Q: What does OFR2 give for alpha-tantalum hemicarbide (shear strain of +1.2% between the [11-20] and [1-100] directions) (remark: doubtful)?
A: The ⟨vF⟩ is 4.202 10⁵ m/s.

Task: estimate the HSE06 hybrid DFT result for Ta2MoZn (P4/mmm, tetragonal) (remark: doubtful).
Answer: ⟨vF⟩ 4.757 10⁵ m/s

Q: What does vdW-DF3-opt2 give for WZrGe2 (P-6m2) (on the lattice of WTiGe2)?
A: The ⟨vF⟩ is 3.906 10⁵ m/s.

Task: estimate the LAK result for D022 VNi3 (I4/mmm).
Answer: ⟨vF⟩ 2.821 10⁵ m/s

Task: estimate the r2SCAN meta-GGA result for hafnium monosilicide (Cmcm, orthorhombic) (remark: doubtful).
Answer: ⟨vF⟩ 5.477 10⁵ m/s

Q: What does DFT-LDA give for L12 Pt3Ag (under uniaxial strain of +1.6% in the [001] direction, other dimensions fixed)?
A: The ⟨vF⟩ is 4.362 10⁵ m/s, the strain energy per atom is 3.559 meV per atom and the uniaxial stress (+ tensile, − compressive) is 4.650 GPa.

Task: estimate the HSE06 hybrid DFT result for Ca3Al (Pm-3m, cubic).
Answer: ⟨vF⟩ 2.878 10⁵ m/s

Q: What does r2SCAN meta-GGA give for Zr2AgAl (P4/mmm) (+0.5% uniaxial strain along [110])?
A: The ⟨vF⟩ is 3.596 10⁵ m/s, the strain energy per atom is 0.099 meV per atom and the uniaxial stress (+ tensile, − compressive) is 0.498 GPa.